First-principles data

tantalum nitride (space group P-6m2), point defect Rh$_{i}$
functional: r2SCAN
QTAIM atomic charge q(Rh): -0.71 e
Rh magnetic moment: 0 μ_B
defect relaxation volume: 22.8 Å3
minimum Rh-N distance: 1.93 Å
minimum Rh-Ta distance: 2.32 Å

perovskite phase of KNbO$_{3}$, (110) film at 0% biaxial strain, space group R3m, pseudocubic axes a ≤ b, single domain at 0 K and fixed strain
functional: r2SCAN+rVV10 with PBEsol's Born charges and ε∞
remark: this method missed its lab check; the cell is polar, so this may be a frozen ferroelectric's response; one mode may be slightly unstable; r2SCAN+rVV10 missed a lab check of how strain shifts anatase's soft mode
induced OOP polarization at 1 MV/cm (dielectrically softer sense): 3.19 μC/cm²
out-of-plane energy storage density at 1 MV/cm (softer polarity): 1.64 J/cm³

S substituting for Si at the coincidence interface of tetragonal WSi2(110) with Ta-terminated WC-type TaN(0001), substituting on the most compressed Si site, one solute atom per 0.71 nm², matched at 4:9 surface cells, rotated by 0.2°, TaN strained by 3.1% and 2.3%
functional: r2SCAN
remark: not checked against measurements; an idealized interface, with no sites tried inside the TaN
segregation energy E$_{seg}$ (zero: solute substituting in bulk WSi$_{2}$, negative: bound): -0.31 eV

amorphous In-Zn oxide (In:Zn = 2:1), O atom (bonded to 3 In at 2.04 to 2.12 Å) (the lower in coupling of 2 such), defect-free, quenched sample 3
functional: r2SCAN with semicore states
remark: such values missed their lab check; a learned potential made the glass
¹⁷O QCC (C_Q): 1.62 MHz

Zn segregated at the Σ9 (114)[1-10] symmetric tilt grain boundary in fcc Rh, most stable site, one solute atom per 1.23 nm²
functional: r2SCAN
d$_{min}$(Zn-Rh) at the Zn solute: 2.67 Å
Bader charge of the Zn solute: 0.54 e
Voronoi atomic volume of segregated Zn: 15.3 Å3

Sn-substituted Hf$_{0.5}$Zr$_{0.5}$O$_{2}$ (monoclinic, P21/c) with a Sn cation fraction of 6.25%, clamped to the polar phase's (111) plane at -2% biaxial strain, in its own lowest orientation, one quasi-random Hf15Zr15Sn2O64 cell
functional: PBEsol
remark: not checked against measurements; the monoclinic phase is strongly distorted
⟨ε^S⟩, static relative permittivity: 21.6
clamped static ε$_{⊥}$, with the long axis at approx. 55° and the twofold axis at approx. 55° to the film normal and the normal within its acute angle: 20.8
mean optical dielectric constant: 5.10
lowest principal static κ at fixed strain: 16.0
middle principal static relative permittivity at fixed strain: 21.2
greatest principal value of the static relative permittivity tensor at zero strain change: 27.5

amorphous oxide with a metal composition of In:Ga:Zn = 1:4:1, O atom (bonded to 1 Ga and 2 Zn at 1.90 to 1.98 Å), defect-free, quenched sample 3
functional: r2SCAN with semicore states
remark: such values missed their lab check; a learned potential made the glass
¹⁷O QCC (C_Q): 3.68 MHz

the reaction CH3OH* → CH3* + OH* on Mo(110) precovered with 1.1 PhMe per nm², 1.75 nm² cell
functional: harmonic transition-state theory on optB88-vdW//rev-vdW-DF2
remark: the same calculation in rev-vdW-DF2 missed its lab check on clean surfaces' barriers; any barrier to entering the layer is left out
log10 of the reactive sticking probability at 300 °C, assuming no blocking by the layer: -2.8

AlN (wurtzite), Fe content 25% of cation sites, stress-free, one quasi-random Al36Fe12N48 cell, single domain
functional: r2SCAN
remark: the same calculation in r2SCAN+rVV10 missed its lab check; an electronic state is unsure
piezoelectric coefficient d$_{33}$: 5.5 pm/V
piezoelectric coefficient d$_{31}$: -2.3 pm/V
piezoelectric coefficient d$_{15}$: -2.2 pm/V
effective d33,f of a film clamped by its substrate, along c: 3.89 pm/V

V_SiH_4 complex near the SiO$_{2}$/Si$_{0.75}$Ge$_{0.25}$(110) interface with the Si$_{0.75}$Ge$_{0.25}$ strained to Si, 2.9 Å into the Si0.75Ge0.25 from interface 1
functional: r2SCAN
remark: one site in one model; includes a wider rearrangement of the stack; its rebonding leaves an atom further out short of a bond; not checked against measurements
binding energy (positive if bound) relative to 4 separate atoms of interstitial H 9.5 Å into the Si0.75Ge0.25 (Fermi level at the VBM of Si0.75Ge0.25): 6.61 eV
binding energy (positive if bound) relative to 4 separate atoms of interstitial H 9.5 Å into the Si0.75Ge0.25 (Fermi level at mid-gap of Si0.75Ge0.25): 7.71 eV

SiO2 on relaxed Si0.5Ge0.5(001), Ge dangling bond (backed by two Si and one Ge) (charge 0; spin moment 1 μB; 0.9 Å into the Si0.5Ge0.5 from the interface; nearest its centre are Ge at 0.0 Å, Si at 2.4 Å and Si at 2.4 Å) in a stack
functional: PBEsol on HSE06 geometries
remark: atoms' shifts narrowly missed their lab check; one small model of the interface; the alloy is an ordered stand-in
initial-state ΔBE(Si 2p) due to the defect (avg. of 2 atoms, 4.2 Å from defect center): 0.00 eV

alpha-cristobalite SiO$_{2}$ (101) surface, single silanol coverage 4.9 /nm², reaction O-Hf(NEtMe)3* + AcOH → O-Hf(NEtMe)2(OAc)* + HNEtMe (co-reactant's ligand exchange; following O-H* + Hf(NEtMe)4 → O-Hf(NEtMe)3* + HNEtMe; the grafted Hf is bonded to one O and one OH of the surface), 1.63 nm² cell
functional: RPBE//r2SCAN+rVV10
remark: r2SCAN+rVV10 missed its lab check on barriers; a higher saddle may lie on the way; a lower path may exist; the saddle may be that of another motion
ΔE‡ (from the adsorbed state): 0.52 eV
apparent activation energy (TS relative to the separated reactants): 0.53 eV